Simulation summary

We ran DD-RSH-CAM on a B-on-O substitution (B_O) in ZrSiO₄ (I4₁/amd, no. 141) and found that its nearest-neighbour B–O distance, charge state +5 is 1.46 angstrom, its distance of the B atom from the lattice site, charge +5 is 1.86 angstrom, its nearest-neighbour B–O distance, charge state +3 is 1.46 angstrom, its distance of the B atom from the lattice site, charge +3 is 1.85 angstrom, its nearest-neighbour B–O distance, charge state +2 is 1.48 angstrom and its distance of the B atom from the lattice site, charge +2 is 1.49 angstrom. When B on Zn's site in MgZnO2 (Pmc21) (an ordered alloy) is calculated with DFT-HSE06, the nearest-neighbour B–O distance, charge state +1 is 1.53 angstrom and the distance of the B atom from the lattice site, charge +1 is 0.02 angstrom.